Formula & Symmetry & Case & Theory & Result \\
\hline
tetragonal LaIrCoP₂ (lanthanum iridium cobalt phosphide) & No. 119 & As_P center, 25% As doping & r2SCAN & cell length a 3.830 Å; unit-cell edge length c 11.89 Å; average distance from the impurity site to the 4 nearest atoms 2.426 Å; relative change in mean atomic volume 2.270 % \\
hexagonal TiCo₆P₄ (titanium cobalt phosphide) & No. 187 & C_P center (6-fold site), 1/12 substitution & r2SCAN & cell length a 6.388 Å; unit-cell edge length c 3.368 Å; average distance from the impurity site to the 6 nearest atoms 2.109 Å; relative change in mean atomic volume -1.297 % \\
Fe3GaSi2 & P6/mmm & - & PBEsol & cell length a 4.893 Å; unit-cell edge length c 3.777 Å; ρ_calc 6.223 g/cm3; mean NN distance 2.373 Å; average distance from Ga to its 6 nearest neighbors 2.446 Å \\
Sr2CoNbO6 & Fm-3m & As substituting for O, 1 in 24 & r2SCAN & cell length a 8.044 Å; average distance from the impurity site to the 2 nearest atoms 1.972 Å; relative change in mean atomic volume 11.24 % \\
MnP-type WP & Pnma & Zr substituting for W, 1 in 16 & r2SCAN & cell length a 5.768 Å; lattice parameter b 3.293 Å; unit-cell edge length c 6.232 Å; average distance from the impurity site to the 6 nearest atoms 2.588 Å; relative change in mean atomic volume 1.779 % \\
orthorhombic Fe₂LaNP & No. 63 & - & r2SCAN & cell length a 3.772 Å; lattice parameter b 10.56 Å; unit-cell edge length c 6.724 Å; ρ_calc 7.332 g/cm3; mean NN distance 2.059 Å; average distance from P to its 6 nearest neighbors 2.372 Å \\
orthorhombic ordered Mg₀.₄Zn₀.₆S₀.₂Se₀.₈ & No. 44 & - & HSE06 & cell length a 4.050 Å; lattice parameter b 4.061 Å; unit-cell edge length c 28.80 Å; ρ_calc 4.155 g/cm3; mean NN distance 2.472 Å; smallest interatomic separation 2.395 Å \\
monoclinic KLaSe₄Si & No. 4 & - & r2SCAN & cell length a 6.875 Å; lattice parameter b 7.045 Å; unit-cell edge length c 9.041 Å \\
tetragonal Br₂K₂ORb₂ & No. 139 & - & r2SCAN & cell length a 5.182 Å; unit-cell edge length c 17.29 Å \\
zinc-blende mercury selenide & No. 216 & Cu_Hg center, 1/16 substitution & r2SCAN & cell length a 6.136 Å; average distance from the impurity site to the 4 nearest atoms 2.406 Å; relative change in mean atomic volume -2.679 % \\
tetragonal TaPtNiCu intermetallic & No. 119 & - & r2SCAN & cell length a 3.799 Å; unit-cell edge length c 7.573 Å; ρ_calc 15.14 g/cm3; mean NN distance 2.682 Å; smallest interatomic separation 2.682 Å \\
orthorhombic GdGe₂MnO₇ & No. 67 & Se_O center (next to 2 Ge), 1/28 substitution & PBEsol & cell length a 8.106 Å; lattice parameter b 13.11 Å; unit-cell edge length c 4.857 Å; average distance from the impurity site to the 2 nearest atoms 2.352 Å; relative change in mean atomic volume 3.382 % \\
tetragonal Ca₂RhPt₃Sn₄ intermetallic & No. 115 & - & r2SCAN & cell length a 4.429 Å; unit-cell edge length c 11.14 Å \\
monoclinic CN₃Ti₆V₂ & No. 8 & - & r2SCAN & cell length a 9.678 Å; lattice parameter b 4.044 Å; unit-cell edge length c 8.371 Å; lattice angle β of the conventional cell 115.6 ° \\
Ti3VO6 & Pm & - & PBEsol & cell length a 4.859 Å; lattice parameter b 2.899 Å; unit-cell edge length c 7.633 Å \\
Fe4Pt5Pd & P4/mmm & Ni substituting for Fe (site 2 of 2), 25% Ni & r2SCAN & cell length a 2.729 Å; unit-cell edge length c 18.83 Å; average distance from the impurity site to the 12 nearest atoms 2.670 Å; relative change in mean atomic volume -1.068 % \\